PBEsol ΔSCF on r2SCAN+rVV10 geometries gives a Cl atom (bonded to Zr, and to Hf of the surface) of intact adsorbed ZrCl4 on monoclinic HfO$_{2}$($\bar{1}$11) fluorinated to 18.3 F atoms/nm² (surface coverage 0.76 nm⁻²) (remark: its lab check passed, but had no case like this; the surface is metastable, as it has a lower form; partly dissociated, with a bond stretched by over 18%) a Cl 2p3/2 binding energy (referenced to the vacuum level of the adsorbate-free surface, calibrated to one measured line) of 204.72 eV.